Computed values

MgZnIn4Si2N8 (Amm2)
functional: r2SCAN
mean interatomic distance between zinc and its 4 nearest neighbouring atoms: 2.115 Å

alpha-iron disilicide, substitutional vanadium impurity at the Si site, 1 in 16
functional: r2SCAN
lattice constant a: 2.675 Å
c lattice constant: 5.168 Å
average of the 5 shortest interatomic distances from the doping site: 2.418 Å
per-atom volume change ΔV/V0: 0.901 %